According to r2SCAN, an added B atom (bonded to 2 O at 1.35 Å and 1 N at 1.44 Å; 1.2 Å outside the electrode's outer plane) at interstitial B (1.2 Å outside the electrode's outer plane) in a stack of TiN(001)/m-ZrO2(010)/TiN(001) stack with 5.5 extra O atoms per nm² (remark: one small model of the interface; includes a wider rearrangement of the stack) has a net atomic charge of B from Bader analysis of the ground state of 2.37 e. According to r2SCAN, (111) cleavage with B replacing Si atoms at the fracture plane in CoSi2 (cobalt disilicide) [Fm-3m, cubic] (fluorite-type, 2.05 B/nm² (1 per 4 in-plane primitive cells), charge-neutral cell, cleaved between planes 1.53 Å apart, Si-terminated on both sides, B in the bulk before cleavage) has a partial charge on boron from Bader analysis of -0.31 e, a minimum B-Co distance of 2.013 Å and an expansion perpendicular to the sheet of -0.14 Å. According to r2SCAN, C on B's site next to a vacancy of N in h-BN [P63/mmc] (at the measured lattice, charge -2, atom: B with 2 N at 1.47 to 1.57 Å and 1 C at 1.55 Å, 1.5 Å from the defect) has a ground-state q_Bader(B) of 2.04 e and a shift in the QTAIM atomic charge of B from its value in the defect-free crystal of -0.18 e. According to r2SCAN, an additional B atom in a-Ti37Al27C36 (in one cell, at the highest saddle of the easiest endless path, with nearby atoms Al 2.15, Ti 2.21, Al 2.28, Ti 2.29 Å away) (remark: a learned potential made the glass) has a B net atomic charge (Bader partitioning) of -1.96 e, an estimated boron partial volume v_B of 5.1 Å^3 and a maximum host-atom displacement d_max (found for aluminum) of 1.44 Å. According to r2SCAN, B on Si's site next to C on N's site in Si2N2O [Cmc21] (charge 0, atom: B with 1 O at 1.51 Å, 2 N at 1.56 to 1.57 Å and 1 C at 1.62 Å, part of the defect) has a ground-state q_Bader(B) of 2.24 e. At the r2SCAN level, cleavage along a (111) plane decorated with B interstitials in Al (aluminum) [Fm-3m, cubic] (3.63 B atoms/nm² (1 per 4 primitive surface cells), charge-neutral supercell, cleaved between atomic layers 2.30 Å apart, B on the relaxed cleavage surface) shows a partial charge on boron from Bader analysis of -3.61 e, a minimum B-Al distance of 2.128 Å and a signed perpendicular distance Δz of B above the outermost atom of the host of -1.36 Å. According to r2SCAN, B_{i} migration in V2AlC (vanadium aluminum carbide) [P6_3/mmc, hexagonal] (B surrounded by 2 C and 2 V at the rate-determining saddle point for three-dimensional diffusion) has a partial charge on boron from Bader analysis of 0.82 e and a boron atomic volume V from Bader partitioning of 4.4 Å^3. At the r2SCAN level, B interstitial in a-Ru70Ta30 (seeded in the largest open-volume sites and relaxed, site-averaged) (remark: a learned potential made the glass) shows a Bader effective charge of B at the easiest hop's saddle, positive for electron loss of -0.22 e, a Bader volume of B at the saddle point of the lowest-barrier hop of 7.9 Å^3, an atomic magnetic moment of B at the saddle of the minimum-barrier hop of 0 Bohr magnetons and a first-neighbor distance of B at the saddle of the hop with the lowest activation energy of 2.00 Å. According to r²SCAN on r²SCAN+rVV10 geometries, a B atom (in BCl2; bonded to 2 Cl, and to 3 W of the surface) of the adsorbed product of the step BCl3 → BCl2* + Cl* on uncovered (110) face of tungsten (surface coverage 0.88 nm⁻²) (remark: the product may have lower forms) has a Bader atomic charge q(B) in the electronic ground state of 0.43 e, a Bader atomic charge q(B) in the core-hole final state, hole charge counted of -0.47 e and a core-hole-induced increase in the adsorbate's Bader electron count (overestimates CT) of 1.19. According to r²SCAN on r²SCAN+rVV10 geometries, a B atom (in BH2; bonded to 2 H, and to O of the surface) of reacted B2H6 (split into BH2 (on Hf and O) and BH4 (on Hf)) on clean (001) face of HfO2 in the monoclinic phase (surface coverage 0.95 nm⁻²) (remark: the surface is metastable, as it has a lower form; other products may be lower) has a Bader atomic charge q(B) in the electronic ground state of 2.02 e, a Bader atomic charge q(B) in the core-hole final state, hole charge counted of 0.75 e and a core-hole-induced increase in the adsorbate's Bader electron count (overestimates CT) of 0.60. At the r2SCAN level, B_{i} migration in Mo2C (dimolybdenum carbide) [Pbcn, orthorhombic] (top of the in-plane migration barrier, (010) plane, 1-fold C-coordinated B, host C off-lattice) shows a partial charge on boron from Bader analysis of -0.42 e and a boron atomic volume V from Bader partitioning of 7.6 Å^3. According to r2SCAN, an extra B atom in amorphous Ta75Si25 (relaxed from the largest voids, mean over sites) (remark: a learned potential made the glass) has a Bader effective charge of B at the easiest hop's saddle, positive for electron loss of -1.31 e, a Bader volume of B at the saddle point of the lowest-barrier hop of 11.6 Å^3, an atomic magnetic moment of B at the saddle of the minimum-barrier hop of 0 Bohr magnetons and a first-neighbor distance of B at the saddle of the hop with the lowest activation energy of 2.14 Å.